Simulation summary

Ag2BaGeS4 (I222) | r2SCAN | mean energy of the longitudinal polar phonons: 22 meV
barium indium telluride (BaIn2Te4) (P4/nbm), at a temperature of 300 K | r2SCAN+rVV10 | lattice thermal conductivity: 1.6 W m⁻¹ K⁻¹ | isotope-pure lattice thermal conductivity (LTC): 1.6 W m⁻¹ K⁻¹ | phonon thermal conductivity for a grain size of 100 nm: 1.1 W m⁻¹ K⁻¹ | phonon thermal diffusivity: 1.5 mm²/s | ρc_v: 1.08 MJ/(m³ K) | heat-capacity-weighted anharmonic phonon linewidth as a percentage of frequency: 1.7
tetragonal aluminium sulfide, electron transport | r2SCAN with spin–orbit coupling | maximum S²σ/τ at 300 K for abs(S) ≥ 100 μV/K: 6.4 ×10¹⁰ W/(m K² s)
ordered Mg0.25Cd0.75Te (P-43m), hole transport | r2SCAN with spin–orbit coupling | Seebeck coefficient α for a doping density of 1e+18/cm³ at 300 K: 493 μV K⁻¹ | Seebeck coefficient α for a doping density of 1e+19/cm³ at 300 K: 297 μV K⁻¹ | Seebeck coefficient α for a doping density of 1e+20/cm³ at 300 K: 125 μV K⁻¹ | Seebeck coefficient α for a doping density of 1e+21/cm³ at 300 K: 37 μV K⁻¹
L21 InCu2La | r2SCAN | centroid of the La-projected phonon DOS: 117 1/cm | centroid of the Cu-projected phonon DOS: 85 1/cm | centroid of the In-projected phonon DOS: 98 1/cm
intermetallic Ba3Al2Sn2 (Immm) | r2SCAN | electron-phonon coupling parameter λep: 0.30 | percentage of the electron-phonon coupling constant λ from the three lowest branches: 11 % | critical temperature for superconductivity: 0.00 K | Tc (anisotropic): 0.00 K | phonon-enhanced Sommerfeld coefficient: 7.5 mJ/(K² mol of formula units) | DOS at EF summed over both spin channels: 0.35 per eV per atom
calcium bismuth fluoride (CaBi2F12) (P-1), hole transport | r2SCAN with spin–orbit coupling (remark: The holes are so heavy that they may hop rather than move in bands, which the calculation assumes) | Seebeck coefficient α for a doping density of 1e+18/cm³ at 600 K: 922 μV K⁻¹ | Seebeck coefficient α for a doping density of 1e+19/cm³ at 600 K: 724 μV K⁻¹ | Seebeck coefficient α for a doping density of 1e+20/cm³ at 600 K: 525 μV K⁻¹ | Seebeck coefficient α for a doping density of 1e+21/cm³ at 600 K: 326 μV K⁻¹
indium nitrate (Cc) | r2SCAN | refractive index n for polarisation along θ = 83° from z, φ = 180° from x: 1.503 | refractive index for light polarized along the b axis: 1.517 | refractive index n for polarisation along θ = 7° from z, φ = 0° from x: 1.545
A15 Mo3Ge | r2SCAN | centroid of the Mo-projected phonon DOS: 197 1/cm | centroid of the Ge-projected phonon DOS: 195 1/cm
Ag2SiTe2Se (Cmc21), hole transport | HSE06 with spin–orbit coupling | Seebeck coefficient α for a doping density of 1e+18/cm³ at 900 K: 634 μV K⁻¹ | Seebeck coefficient α for a doping density of 1e+19/cm³ at 900 K: 462 μV K⁻¹ | Seebeck coefficient α for a doping density of 1e+20/cm³ at 900 K: 270 μV K⁻¹ | Seebeck coefficient α for a doping density of 1e+21/cm³ at 900 K: 111 μV K⁻¹
CdCu2SiSe2S2 (C2) | r2SCAN (remark: signs depend on the cell's orientation) | SHG tensor component d23: -14.7 pm/V | SHG tensor component d14: -8.88 pm/V | SHG tensor component d16: 8.00 pm/V | SHG tensor component d22: -3.21 pm/V
BaSi7P10 (P1) | r2SCAN with spin–orbit coupling (remark: The undoped crystal's own electrons and holes change the coefficient by 10 μV/K or more up to 10¹⁸ per cm³ at 900 K, and the second set's often at heavier doping and lower temperature too. Those values hang on the gap, and on giving electrons and holes the same relaxation time. r2SCAN usually makes a gap too narrow. HSE06 gives these bands a gap of 1.38 eV) | intrinsic Seebeck coefficient at 600 K: -587 μV K⁻¹ | intrinsic Seebeck coefficient at 900 K: -469 μV K⁻¹
manganese cordierite Al4Mn2Si5O18, at a temperature of 300 K | r2SCAN+U | 3rd-order/2nd-order force ratio in percent for thermal displacements with classical statistics: 13 | 4ph percentage of the scattering rate of heat-carrying modes: 10 | percentage contribution of tunneling to thermal conductivity: 15
potassium barium copper sulfide (K3BaCu7S6) (C2/m) | r2SCAN | heat capacity per unit mass at constant volume and 298 K: 0.447 kJ/(kg K)
intermetallic BaIn2 (Imma) | r2SCAN | electron-phonon coupling parameter λep: 0.18 | percentage of the electron-phonon coupling constant λ from the three lowest branches: 19 % | critical temperature for superconductivity: 0.00 K | Tc (anisotropic): 0.00 K | phonon-enhanced Sommerfeld coefficient: 1.7 mJ/(K² mol of formula units) | DOS at EF summed over both spin channels: 0.20 per eV per atom
LaTiAsO2 (Cmcm) | HSE06 with spin–orbit coupling | σcc/τ at zero doping and T = 300 K: 2.6 ×10¹⁸ per Ω m s | σcc/τ at zero doping and T = 600 K: 9.4 ×10¹⁸ per Ω m s | σcc/τ at zero doping and T = 900 K: 18 ×10¹⁸ per Ω m s